Y2Ni2Sn, (010) film, about 11 Å thick, with Pd for the outermost Ni | DFT-r2SCAN | calculated energy band gap 0.0 eV
Pd4AuIn (C2/m), (100) surface, 12.6 Å film | DFT-r2SCAN | surface energy γ 1.6 J/m2